First-principles data

With r2SCAN, we obtain for orthorhombic Ti₂Ge₃Si (C222₁) (remark: −1.47 eV on another face) an oxygen adsorption energy calculated with the r²SCAN functional of -1.873 eV.
With r2SCAN, we obtain for the (001) face of tetragonal ScNdSb (I4/mmm) an oxygen adsorption energy calculated with the r²SCAN functional of -1.751 eV.
With r2SCAN, we obtain for the (101̄0) face of GaMo₂C MAX phase an oxygen adsorption energy calculated with the r²SCAN functional of -0.88 eV, a nitrogen adsorption energy calculated with the r²SCAN functional of -0.71 eV and a nitrogen adsorption energy minus oxygen adsorption energy with the r2SCAN meta-GGA functional of 0.17 eV.
Calculations on the (112̄0) face of rhombohedral GaCo₄Fe₂Si (R3̄m) with r2SCAN yield an oxygen adsorption energy calculated with the r²SCAN functional of -0.56 eV, a nitrogen adsorption energy calculated with the r²SCAN functional of -0.69 eV and a nitrogen adsorption energy minus oxygen adsorption energy with the r2SCAN meta-GGA functional of -0.131 eV.
Calculations on the (010) surface of HfPtZn2 (Cmcm) with r2SCAN yield an oxygen adsorption energy calculated with the r²SCAN functional of -0.95 eV, a carbon adsorption energy calculated with the r²SCAN functional of 2.76 eV and a carbon adsorption energy minus oxygen adsorption energy with the r2SCAN meta-GGA functional of 3.709 eV.
Calculations on S phase (Al₂CuMg) with r2SCAN yield an oxygen adsorption energy calculated with the r²SCAN functional of -2.057 eV.
Calculations on orthorhombic Al₃Pd₃ZrY₂ (Amm2) with r2SCAN yield an oxygen adsorption energy calculated with the r²SCAN functional of -3.21 eV.
Calculations on the (110) surface of Zr2TcCo (Fm-3m) with r2SCAN yield an oxygen adsorption energy calculated with the r²SCAN functional of -2.58 eV, a carbon adsorption energy calculated with the r²SCAN functional of 0.80 eV and a carbon adsorption energy minus oxygen adsorption energy with the r2SCAN meta-GGA functional of 3.382 eV.
With r2SCAN, we obtain for the (10-1) surface of NbPd2Te3 (P21/m) an oxygen adsorption energy calculated with the r²SCAN functional of 1.35 eV, a DFT-r2SCAN CO adsorption energy of -0.03 eV and a difference in adsorption energy (O minus CO) at the r2SCAN level of 1.379 eV.
With r2SCAN, we obtain for the (103) face of tetragonal NiMo₂ (I4/mmm) an oxygen adsorption energy calculated with the r²SCAN functional of -1.92 eV, a carbon adsorption energy calculated with the r²SCAN functional of 1.41 eV and a carbon adsorption energy minus oxygen adsorption energy with the r2SCAN meta-GGA functional of 3.34 eV.
Calculations on the (11-20) surface of Fe3Co4Ge2 (P-3m1) (slab: large) with r2SCAN yield an oxygen adsorption energy calculated with the r²SCAN functional of -0.445 eV.
Calculations on the (111) face of cubic Co₂₁Ge₂B₆ (Fm3̄m) with r2SCAN yield an oxygen adsorption energy calculated with the r²SCAN functional of -0.50 eV, a nitrogen adsorption energy calculated with the r²SCAN functional of -0.43 eV and a nitrogen adsorption energy minus oxygen adsorption energy with the r2SCAN meta-GGA functional of 0.064 eV.
Calculations on the (100) surface of SrPt4Bi12 (Im-3) with r2SCAN yield an oxygen adsorption energy calculated with the r²SCAN functional of 0.336 eV, a DFT-r2SCAN OOH adsorption energy of 2.71 eV and a difference in adsorption energy (O minus OOH) at the r2SCAN level of -2.37 eV.
With r2SCAN, we obtain for the (110) face of cubic MnCo₂Ge (Fm3̄m) an oxygen adsorption energy calculated with the r²SCAN functional of -0.84 eV, a nitrogen adsorption energy calculated with the r²SCAN functional of -0.95 eV and a nitrogen adsorption energy minus oxygen adsorption energy with the r2SCAN meta-GGA functional of -0.107 eV.
With r2SCAN, we obtain for the (112̄1) face of hexagonal Co₆Si₂B (P6̄2m) an oxygen adsorption energy calculated with the r²SCAN functional of -1.114 eV.
Calculations on the (112) face of tetragonal Ga₃Ta (I4/mmm) with r2SCAN yield an oxygen adsorption energy calculated with the r²SCAN functional of -1.136 eV.